{"compound": "Cu adatom on Cu(100), ε_biax = −3%", "method": "r²SCAN+rVV10", "remark": "not checked against measurements", "surface migration energy by the hopping mechanism, easiest direction [eV]": 0.540}
{"compound": "the gas-phase dissociation IrO2H → Ir(O)H + O", "method": "B2GP-PLYP-D3(BJ)//ωB97X-D3(BJ)", "remark": "not checked against measurements", "D_0 [eV]": 6.25}
{"compound": "Mo2O2Cl8(cr)", "system": "molecular solid, space group: P-1, formula units per primitive cell: 1", "method": "PBE0-D4//rev-vdW-DF2", "remark": "the same calculation in rev-vdW-DF2 missed its lab check on differences between like compounds; melting and decomposition are ignored", "decimal logarithm of the saturated vapour pressure in Pa at -25 °C": 0.7, "decimal logarithm of the saturated vapour pressure in Pa at 25 °C": 3.1, "decimal logarithm of the saturated vapour pressure in Pa at 75 °C": 4.8, "sublimation temperature at 1 Torr vapor pressure [K]": 275}
{"compound": "gas-phase fragmentation [Nb(O)H3]⁺ (rearranged structure) → H⁺ + Nb(O)H2", "method": "ωB97M-V//ωB97X-D3(BJ)", "remark": "not checked against measurements", "E_diss at 0 K [eV]": 8.03}
{"compound": "wurtzite GaN with 8.33% Gd on the cation sublattice", "system": "zero stress, single Ga44Gd4N48 SQS, monodomain state", "method": "DFT-LDA", "remark": "not checked against measurements", "elastic stiffness constant C11 [GPa]": 321, "elastic stiffness constant C12 [GPa]": 137, "elastic stiffness constant C13 [GPa]": 112, "elastic stiffness constant C33 [GPa]": 338, "elastic stiffness constant C44 [GPa]": 84}
{"compound": "AlH(CH3)(ads) → AlH(ads) + CH3(ads) on γ-TiAl(110) with Al termination", "method": "rev-vdW-DF2", "remark": "this method missed its lab check; no saddle was found on the path", "ΔE_max of the proposed path vs. adsorbed reactant [eV]": 0.47}
{"compound": "amorphous InGaZnO_x (In/Ga/Zn molar ratio 5/1/3)", "system": "O atom (bonded to 4 In; 3.31 Å from the defect) at an O vacancy holding one H (charge -1; as H on metal; the missing O was bonded to 1 Ga and 2 Zn; nearest metals In at 1.6 Å, In at 1.8 Å, Zn at 1.9 Å, Zn at 3.5 Å and In at 3.6 Å)", "method": "HSE06 on r²SCAN geometries", "remark": "such values missed their lab check; a learned potential made the glass; it may ionize in a larger cell; metals trap two of the electrons, and in HSE06 such forms are almost never as stable as charge +1", "¹⁷O quadrupole coupling constant (C_Q) [MHz]": 2.83}
{"compound": "bare (110) face of tungsten", "system": "reaction Ta(NMe2)5 → Ta(NMe2)4* + NMe2* (Ta(NMe2)5 = pentakis(dimethylamido)tantalum) at a full inhibitor layer of bis(dimethylamino)dimethylsilane (bound by SiMe2(NMe2)2 → SiC4H12N* + C2H6N*; 1.3 per nm²), 10 Pa gas pressure, 1.48 nm² cell", "method": "transition-state theory on r²SCAN+rVV10", "remark": "not checked against measurements; the inhibitors move aside, over an unknown barrier; with estimated vibrations", "Arrhenius activation energy E_a with the adsorbed state as initial state, T = 250 °C [eV]": 2.89, "log10(A / s⁻¹) for the reaction from the adsorbed state at 250 °C": 9.6, "base-10 logarithm of the unimolecular rate constant from the adsorbed state in s⁻¹ at 250 °C": -18.2, "log10 of the fraction of impinging molecules that react at 250 °C": -31.8}